Calculated properties

TiN(111) covered by a complete O layer continuing the N sublattice, with H on one third of the O atoms, reaction Ru(tmm)(CO)3 → Ru(tmm)(CO)2* + CO (Ru(tmm)(CO)3 = tricarbonyl(trimethylenemethane)ruthenium) at a full inhibitor layer of 3-hexyne (bound by hexyne + H* → C6H11*; 3.1 per nm²), less one molecule per cell,, 10 Pa gas pressure, 1.62 nm² cell | transition-state theory on optB88-vdW//r2SCAN+rVV10 (remark: not checked against measurements; a spectator ligand has slipped on or left its metal; from a constrained structure, not a true saddle; the true top may be higher; with estimated vibrations) | Arrhenius activation energy of the reaction from the adsorbed state (250 °C) 2.88 eV | log10 of the rate constant of the reaction from the adsorbed state in s⁻¹ (250 °C) -14.4 | log10 of the reaction probability per collision (250 °C) -27.4
a-SiO$_2$ with an OH site density of 4.1 sites/nm², reaction O-H* + Ru(EtCp)2 → O-Ru(EtCp)* + EtCpH (Ru(EtCp)2 = bis(ethylcyclopentadienyl)ruthenium) at a full inhibitor layer of phenylphosphonic acid (bound by PhPO3H2 + OH* → PC6H6O3* + H2O; 3.4 per nm²), less one molecule per cell,, 10 Pa gas pressure, 1.45 nm² cell | transition-state theory on rev-vdW-DF2//r2SCAN+rVV10 (remark: not checked against measurements; from a constrained structure, not a true saddle; one patch of a glass that a learned potential made; the slab has a lower form; with estimated vibrations) | Arrhenius activation energy of the reaction from the adsorbed state (250 °C) 2.48 eV | log10 of the rate constant of the reaction from the adsorbed state in s⁻¹ (250 °C) -12.8 | log10 of the reaction probability per collision (250 °C) -25.9
bare Pt(111), reaction MoO2Cl2 → MoO2Cl* + Cl* at a full inhibitor layer of pyridine (bound by pyridine → C5H4N* + ½ H2; 4.2 per nm²), less one molecule per cell,, 1.67 nm² cell, gas at 10 Pa | transition-state theory on rev-vdW-DF2//r2SCAN+rVV10 (remark: not checked against measurements; with estimated vibrations) | Arrhenius activation energy of the reaction from the adsorbed state (400 °C) 0.10 eV | log10 of the rate constant of the reaction from the adsorbed state in s⁻¹ (400 °C) 12.4 | log10 of the reverse rate constant in s⁻¹ (400 °C) 11.9 | log10 of the forward rate per site in s⁻¹, ignoring the reverse reaction (400 °C) 4.2
clean Ru(0001) surface, reaction CoCp2 → C10H9Co* + H* (by C-H scission; CoCp2 = bis(cyclopentadienyl)cobalt) at a full inhibitor layer of acetylacetone (enol) (bound by Hacac → C5H7O2* + ½ H2; 2.5 per nm²), less one molecule per cell,, 10 Pa gas pressure, 1.57 nm² cell | transition-state theory on rev-vdW-DF2//r2SCAN+rVV10 (remark: not checked against measurements; with estimated vibrations) | Arrhenius activation energy of the reaction from the adsorbed state (250 °C) 0.05 eV | log10 of the rate constant of the reaction from the adsorbed state in s⁻¹ (250 °C) 11.2 | log10 of the reverse rate constant in s⁻¹ (250 °C) 10.5 | log10 of the reaction probability per collision (250 °C) 0.0
clean Cu(111) surface, reaction Ir(MeCp)(chd) → C12H14Ir* + H* (by C-H scission; Ir(MeCp)(chd) = (1,3-cyclohexadiene)(methylcyclopentadienyl)iridium) at a full inhibitor layer of aniline (bound by aniline → C6H6N* + ½ H2; 5.4 per nm²), less one molecule per cell,, 10 Pa gas pressure, 1.48 nm² cell | transition-state theory on optB88-vdW//r2SCAN+rVV10 (remark: not checked against measurements; with estimated vibrations) | Arrhenius activation energy of the reaction from the adsorbed state (250 °C) 2.70 eV | log10 of the rate constant of the reaction from the adsorbed state in s⁻¹ (250 °C) -12.6 | log10 of the reverse rate constant in s⁻¹ (250 °C) 9.2 | log10 of the reaction probability per collision (250 °C) -24.3
amorphous HfO$_2$ slab terminated by 6.7 F per nm², reaction F* + HfCl4 → Cl* + HfFCl3, 10 Pa gas pressure, 1.19 nm² cell | transition-state theory on r2SCAN+rVV10 (remark: this method missed its lab check on sticking probabilities; includes a rearrangement of the surface; one patch of a glass that a learned potential made; the saddle may be that of another motion; the slab has a lower form) | Arrhenius activation energy of the reaction from the adsorbed state (250 °C) 0.82 eV | log10 of the prefactor of the reaction from the adsorbed state in s⁻¹ (250 °C) 12.8 | log10 of the rate constant of the reaction from the adsorbed state in s⁻¹ (250 °C) 4.9 | log10 of the forward rate per site in s⁻¹, ignoring the reverse reaction (250 °C) 4.0
Cu2O(100) with 5.6 bridging OH per nm² (a model of copper's native oxide), carrying the product of O-H* + Ru(EtCp)(dmpd) → O-Ru(EtCp)* + Hdmpd, reaction Ru(EtCp)* + H2 → RuH(EtCp)* + H* (with that H on an atom that held the fragment), 10 Pa gas pressure, 1.43 nm² cell | transition-state theory on r2SCAN+rVV10 (remark: not checked against measurements; the precursor's own reaction is doubtful) | Arrhenius activation energy of the reaction from the adsorbed state (250 °C) 0.94 eV | log10 of the prefactor of the reaction from the adsorbed state in s⁻¹ (250 °C) 10.9 | log10 of the rate constant of the reaction from the adsorbed state in s⁻¹ (250 °C) 1.9 | log10 of the reverse rate constant in s⁻¹ (250 °C) 3.9 | log10 of the forward rate per site in s⁻¹, ignoring the reverse reaction (250 °C) -5.9
amorphous Ta2O5 with 4.7 OH per nm², carrying the product of O-H* + Ru(dmpd)2 → O-Ru(dmpd)* + Hdmpd, reaction Ru(dmpd)* + H2 → RuH* + Hdmpd, 1.27 nm² cell, gas at 10 Pa | transition-state theory on ωB97M-V//r2SCAN+rVV10 (remark: not checked against measurements; one patch of a glass that a learned potential made; the precursor's own reaction is doubtful; the reference surface relaxed to a lower form; the saddle covers only part of the step; the slab has a lower form) | Arrhenius activation energy of the reaction from the adsorbed state (250 °C) 0.30 eV | log10 of the rate constant of the reaction from the adsorbed state in s⁻¹ (250 °C) 9.7 | log10 of the reverse rate constant in s⁻¹ (250 °C) 11.9 | log10 of the forward rate per site in s⁻¹, ignoring the reverse reaction (250 °C) 2.9
amorphous WO3 with 4.1 OH per nm² (a model of tungsten's native oxide), carrying the product of O-H* + RuCpEt(CO)2 → O-Ru(C5H5)(CO)2* + C2H6, reaction Ru(C5H5)(CO)2* + H2 → RuH(C5H5)(CO)2* + H* (with that H on an atom that held the fragment, and then RuC7H6O2 leaves to the gas), 10 Pa gas pressure, 1.46 nm² cell | transition-state theory on optB88-vdW//r2SCAN+rVV10 (remark: not checked against measurements; one patch of a glass that a learned potential made; the precursor's own reaction is doubtful) | Arrhenius activation energy of the reaction from the adsorbed state (250 °C) 1.15 eV | log10 of the rate constant of the reaction from the adsorbed state in s⁻¹ (250 °C) 1.3 | log10 of the reverse rate constant in s⁻¹ (250 °C) 3.8 | Arrhenius activation energy of desorption of the gaseous product (250 °C) 0.89 eV | log10 of the rate constant of desorption of the gaseous product in s⁻¹ (250 °C) 9.4 | log10 of the reaction probability per collision (250 °C) -11.9
a-Al$_2$O$_3$ with an OH site density of 7.2 sites/nm², reaction O-H* + MoO2(acac)2 → O-MoO2(acac)* + Hacac (MoO2(acac)2 = bis(acetylacetonato)dioxomolybdenum) at a full inhibitor layer of bis(dimethylamino)dimethylsilane (bound by SiMe2(NMe2)2 + H* → SiC4H12N* + C2H7N; 1.8 per nm²), 10 Pa gas pressure, 1.11 nm² cell | transition-state theory on r2SCAN+rVV10 (remark: not checked against measurements; a higher saddle may lie on the way; an unconfirmed saddle; crowded by its periodic images; one patch of a glass that a learned potential made; the slab has a lower form; with estimated vibrations) | Arrhenius activation energy of the reaction from the adsorbed state (250 °C) 0.80 eV | log10 of the prefactor of the reaction from the adsorbed state in s⁻¹ (250 °C) 10.1 | log10 of the rate constant of the reaction from the adsorbed state in s⁻¹ (250 °C) 2.3
bare W(110), reaction SiH3(NSi2H6) → SiH2(NSi2H6)* + H* at a full inhibitor layer of aniline (bound by aniline → C6H6N* + ½ H2; 2.7 per nm²), 1.48 nm² cell, gas at 10 Pa | transition-state theory on optB88-vdW//r2SCAN+rVV10 (remark: not checked against measurements; from a constrained structure, not a true saddle; the inhibitors move aside, over an unknown barrier; the rate leaves out the wait in a deeper state, so may be far too fast; the top may be a constrained point on the way into the layer; with estimated vibrations) | Arrhenius activation energy of the reaction from the adsorbed state (250 °C) 0.37 eV | log10 of the rate constant of the reaction from the adsorbed state in s⁻¹ (250 °C) 8.5 | log10 of the reverse rate constant in s⁻¹ (250 °C) -0.2 | log10 of the reaction probability per collision (250 °C) -1.1
clean NiAl(110) surface, reaction [C4H9S]* + MoO2Cl2 → Cl* + [C4H9S]MoO2Cl at a full inhibitor layer of butanethiol (bound by BuSH → C4H9S* + ½ H2; 6.5 per nm²), less one molecule per cell,, 10 Pa gas pressure, 0.92 nm² cell | transition-state theory on optB88-vdW//r2SCAN+rVV10 (remark: not checked against measurements; from a constrained structure, not a true saddle; the adsorbed precursor is ionized, so this holds only at about one per cell; the products lie above the transition state; the reference layer relaxed to a lower form; the top may be a constrained point on the way into the layer; with estimated vibrations) | Arrhenius activation energy of the reaction from the adsorbed state (400 °C) 0.06 eV | log10 of the rate constant of the reaction from the adsorbed state in s⁻¹ (400 °C) 11.1
bare Mo(110), reaction Mo(CO)6 → Mo(CO)5* + CO* at a full inhibitor layer of butyltrihydroxysilane (bound by Si(nBu)(OH)3 → SiC4H11O3* + ½ H2; 5.2 per nm²), less one molecule per cell,, 1.54 nm² cell, gas at 10 Pa | transition-state theory on r2SCAN+rVV10 (remark: not checked against measurements; from a constrained structure, not a true saddle; the reference layer relaxed to a lower form; with estimated vibrations) | Arrhenius activation energy of the reaction from the adsorbed state (250 °C) 4.11 eV | log10 of the prefactor of the reaction from the adsorbed state in s⁻¹ (250 °C) 9.0 | log10 of the rate constant of the reaction from the adsorbed state in s⁻¹ (250 °C) -30.7 | log10 of the reaction probability per collision (250 °C) -43.7
wurtzite-type CoO(0001) surface with a bridging OH coverage of 5.7 nm⁻² (model of the native oxide of Co), reaction [C4H10O3P]* + Ru(tmm)(CO)3 → [C4H10O3P]Ru(tmm)(CO)2* + CO (Ru(tmm)(CO)3 = tricarbonyl(trimethylenemethane)ruthenium) at a full inhibitor layer of butylphosphonic acid (bound by BuPO3H2 → PC4H10O3* + H*; 2.8 per nm²), 10 Pa gas pressure, 1.40 nm² cell | transition-state theory on optB88-vdW//r2SCAN+rVV10 (remark: not checked against measurements; an unconfirmed saddle; this method nearly closes the oxide's gap; with estimated vibrations) | Arrhenius activation energy of the reaction from the adsorbed state (250 °C) 1.70 eV | log10 of the rate constant of the reaction from the adsorbed state in s⁻¹ (250 °C) -3.4 | log10 of the reverse rate constant in s⁻¹ (250 °C) 9.3 | log10 of the reaction probability per collision (250 °C) -13.8
a-Si$_3$N$_4$ slab terminated by NH$_2$ (4.3 nm⁻²) and NH (4.3 nm⁻²), reaction N-H* + Ru(tmm)(CO)3 → N-Ru(CO)3(tmm·H)* (Ru(tmm)(CO)3 = tricarbonyl(trimethylenemethane)ruthenium) at a full inhibitor layer of pinacolborane (bound by HBpin + H* → BC6H12O2* + H2; 1.7 per nm²), less one molecule per cell,, 10 Pa gas pressure, 1.16 nm² cell | transition-state theory on optB88-vdW//r2SCAN+rVV10 (remark: not checked against measurements; its edge-sharing tetrahedra may be unusually reactive; one patch of a glass that a learned potential made; the slab has a lower form; with estimated vibrations) | Arrhenius activation energy of the reaction from the adsorbed state (250 °C) 1.03 eV | log10 of the rate constant of the reaction from the adsorbed state in s⁻¹ (250 °C) 3.3 | log10 of the reverse rate constant in s⁻¹ (250 °C) 8.1 | log10 of the forward rate per site in s⁻¹, ignoring the reverse reaction (250 °C) -1.8
Si(110):H with one Si–H bond per top-layer atom, reaction Ge2H6 → GeH2(GeH3)* + H* (opening one of the surface's Si-Si bonds), 10 Pa gas pressure, 1.25 nm² cell | transition-state theory on ωB97M-V//r2SCAN+rVV10 (remark: r2SCAN+rVV10 missed its lab check on sticking probabilities; a higher saddle may lie on the way; other bonds change too) | Arrhenius activation energy of the reaction from the adsorbed state (250 °C) 2.65 eV | log10 of the rate constant of the reaction from the adsorbed state in s⁻¹ (250 °C) -13.6 | log10 of the reverse rate constant in s⁻¹ (250 °C) -4.8 | log10 of the forward rate per site in s⁻¹, ignoring the reverse reaction (250 °C) -22.6
hydroxylated monoclinic ZrO2(-111), with 4.5 bridging OH per nm², carrying the product of O-H* + Ru(EtCp)(dmpd) → O-Ru(EtCp)* + Hdmpd, reaction Ru(EtCp)* + H2 → RuH(EtCp)* + H* (with that H on an atom that held the fragment), 10 Pa gas pressure, 1.33 nm² cell | transition-state theory on ωB97M-V//r2SCAN+rVV10 (remark: not checked against measurements; a barrierless path may exist; includes a rearrangement of the surface; the adsorbed and transition states count from slightly different forms of the surface; the reference surface relaxed to a lower form; the surface rearranged as it relaxed; with estimated vibrations) | Arrhenius activation energy of the reaction from the adsorbed state (250 °C) 0.44 eV | log10 of the rate constant of the reaction from the adsorbed state in s⁻¹ (250 °C) 7.8 | log10 of the forward rate per site in s⁻¹, ignoring the reverse reaction (250 °C) -1.4
a-MoO$_3$ with 4.1 OH/nm² (Mo native oxide model), reaction [C2H5O]* + MoO2Cl2 → Cl* + [C2H5O]MoO2Cl at a full inhibitor layer of ethanol (bound by EtOH + OH* → C2H5O* + H2O; 3.4 per nm²), 10 Pa gas pressure, 1.46 nm² cell | transition-state theory on rev-vdW-DF2//r2SCAN+rVV10 (remark: not checked against measurements; a structure isn't fully relaxed; from a constrained structure, not a true saddle; one patch of a glass that a learned potential made; with estimated vibrations) | Arrhenius activation energy of the reaction from the adsorbed state (400 °C) 0.47 eV | log10 of the rate constant of the reaction from the adsorbed state in s⁻¹ (400 °C) 9.7 | log10 of the reverse rate constant in s⁻¹ (400 °C) 10.7 | log10 of the reaction probability per collision (400 °C) -3.8